Simulation summary

Task: estimate the transition-state theory on r2SCAN+rVV10 result for the reaction Si-C + HCl → Si-Cl + H-C of one molecule with one Si-C bond in amorphous SiOCN with 11% H (modelled as Si40O40N18C10H14) (at one 1.88 Å bond picked as typical, with the attacked Si bonded to 2 O, 1 N and 1 C, and the leaving C to 4 Si at angles of 105°, 111° and 122° to the bond) (remark: not checked against measurements; the glass is a bond-switching model; the highest of 2 saddles; rough, as the saddle's unstable mode wasn't resolved; a higher saddle may lie on the way; no tunnelling or back reaction).
Answer: log10 of the prefactor in s⁻¹ (including the zero-point term, 25 °C) 11.0, log10 of the rate constant in s⁻¹ (once the molecule is beside the bond, 400 °C) -5.1, log10 of the rate per bond in s⁻¹ (in equilibrium with the gas at 1 bar, 400 °C) -8.8, log10 of the prefactor in s⁻¹ (including the zero-point term, 400 °C) 11.4, log10 of the rate constant in s⁻¹ (once the molecule is beside the bond, 900 °C) 2.0 and log10 of the rate per bond in s⁻¹ (in equilibrium with the gas at 1 bar, 900 °C) -2.9

Task: estimate the transition-state theory on r2SCAN+rVV10 result for the reaction Si-O + H2 → Si-H + H-O of one molecule with one Si-O bond in amorphous SiO_x (x = 1.75) in a supercell of composition Si40O70 (at one Si–O bond taken as typical, 1.63 Å long and at 144° to the leaving atom's other bond, attacked Si coordinated to 3 O and 1 Si, leaving O to 2 Si) (remark: not checked against measurements; the glass is a bond-switching model; no tunnelling or back reaction).
Answer: log10 of the prefactor in s⁻¹ (including the zero-point term, 25 °C) 9.1, log10 of the rate constant in s⁻¹ (once the molecule is beside the bond, 400 °C) -13.4, log10 of the rate per bond in s⁻¹ (in equilibrium with the gas at 1 bar, 400 °C) -15.8, log10 of the prefactor in s⁻¹ (including the zero-point term, 400 °C) 9.3, log10 of the rate constant in s⁻¹ (once the molecule is beside the bond, 900 °C) -3.9 and log10 of the rate per bond in s⁻¹ (in equilibrium with the gas at 1 bar, 900 °C) -6.3

Q: What does transition-state theory on r2SCAN+rVV10 give for the reaction Si-O + CH3OH → Si-OCH3 + H-O of one molecule with one Si-O bond in amorphous Zn2SiO4 (at one 1.66 Å bond picked as typical, with the attacked Si bonded to 4 O, and the leaving O to 2 Si and 1 Zn at angles of 120° and 121° to the bond) (remark: not checked against measurements; a learned potential made the glass; other bonds change too; includes the molecule's move from another atom, where it may react more easily; a higher saddle may lie on the way; no tunnelling or back reaction)?
A: The log10 of the prefactor in s⁻¹ (including the zero-point term, 25 °C) is 14.2, the log10 of the prefactor in s⁻¹ (including the zero-point term, 400 °C) is 13.7 and the log10 of the prefactor in s⁻¹ (including the zero-point term, 900 °C) is 13.6.

Q: What does transition-state theory on r2SCAN+rVV10 give for the reaction Si-H + H2S → Si-SH + H2 of one molecule with one Si-H bond in hydrogenated amorphous silicon, with 10% H (modelled as H12Si108) (at one 1.5 Å bond picked for a low product, with the attacked Si bonded to 1 H and 3 Si, and the leaving H to 1 Si) (remark: not checked against measurements; a learned potential made the glass; other bonds change too; includes the molecule's move from another atom, where it may react more easily; no tunnelling or back reaction)?
A: The log10 of the prefactor in s⁻¹ (including the zero-point term, 25 °C) is 14.4, the log10 of the rate constant in s⁻¹ (once the molecule is beside the bond, 400 °C) is 0.1, the log10 of the prefactor in s⁻¹ (including the zero-point term, 400 °C) is 13.6, the log10 of the rate constant in s⁻¹ (once the molecule is beside the bond, 900 °C) is 5.6 and the log10 of the prefactor in s⁻¹ (including the zero-point term, 900 °C) is 13.4.